Computed values

When Hf2Al (space group I4/mcm) is calculated with DFT (r2SCAN) (remark: without LO-TO splitting), the highest Γ-point phonon frequency is 418 cm^-1.
We ran DFT (r2SCAN) on InO₈V₂Y (space group I4̄m2, tetragonal) (remark: without LO-TO splitting) and found that its highest Γ-point phonon frequency is 936 cm^-1.
We ran DFT (r2SCAN) on TlCuAsO4 (space group C2/c) (remark: without LO-TO splitting) and found that its highest Γ-point phonon frequency is 884 cm^-1.
When ClDyH₂O₂ (space group P2₁/m, monoclinic) is calculated with r2SCAN+rVV10 (remark: without LO-TO splitting), the highest Γ-point phonon frequency is 3714 cm^-1.
When Ba₂Bi₂O₂S₃ (space group C2/m, monoclinic) is calculated with r2SCAN+rVV10 (remark: without LO-TO splitting), the highest Γ-point phonon frequency is 569 cm^-1.
We ran r2SCAN+U on Sr2CoO4 (space group I4/mmm) (remark: has imaginary modes; without LO-TO splitting) and found that its highest Γ-point phonon frequency is 541 cm^-1.
We ran DFT (r2SCAN) on half-Heusler HoPtSb (remark: without LO-TO splitting) and found that its highest Γ-point phonon frequency is 151 cm^-1.
When La4As2O3S6 (space group Iba2) is calculated with DFT (r2SCAN) (remark: without LO-TO splitting), the highest Γ-point phonon frequency is 496 cm^-1.
When AgBr₄NaPb (space group Imma, orthorhombic) is calculated with r2SCAN+rVV10 (remark: without LO-TO splitting), the highest Γ-point phonon frequency is 190 cm^-1.
We ran DFT (r2SCAN) on quartz-type gallium orthophosphate (remark: without LO-TO splitting) and found that its highest Γ-point phonon frequency is 1187 cm^-1.
We ran r2SCAN+rVV10 on CsPuCl6 (space group P-31c) (remark: has imaginary modes; without LO-TO splitting) and found that its highest Γ-point phonon frequency is 331 cm^-1.
We ran DFT (r2SCAN) on BGd₃O₉W (space group P6₃, hexagonal) (remark: without LO-TO splitting) and found that its highest Γ-point phonon frequency is 1328 cm^-1.